gallium monoarsenide, Si_As-Ga_As pair, charge 0, spin 1/2, about C1 symmetry, nucleus: Ga with 3 As at 2.43 to 2.47 Å and 1 Ga at 2.52 Å, 2.52 Å from the atom with the most spin by HSE (remark: sensitive to the k-mesh; the isotropic part lacks core polarization) => ⁶⁹Ga A-tensor eigenvalue of least magnitude 130 MHz, ⁶⁹Ga principal hyperfine coupling constant (second largest in magnitude) 133 MHz, largest-magnitude principal value of the ⁶⁹Ga hyperfine tensor 287 MHz
gallium mononitride, Zn_Ga-Mg_Ga pair, charge 0, spin 1, about Cs symmetry, nucleus: Ga with 4 N at 1.91 to 1.96 Å, 3.88 Å from the atom with the most spin, mean of 2 alike by HSE (remark: probably depends on the cell's size; the isotropic part lacks core polarization) => ⁶⁹Ga A-tensor eigenvalue of least magnitude -19.7 MHz, ⁶⁹Ga principal hyperfine coupling constant (second largest in magnitude) -22.7 MHz, largest-magnitude principal value of the ⁶⁹Ga hyperfine tensor -23.1 MHz